r2SCAN+rVV10 predicts that As in an interstitial position in ZnTe (zinc telluride) (F4̄3m, no. 216) has a nearest-neighbor As-Zn distance (charge state +1) of 2.31 Å, a nearest-neighbor As-Zn distance (charge state 0) of 2.34 Å and a nearest-neighbor As-Zn distance (charge state -1) of 2.31 Å.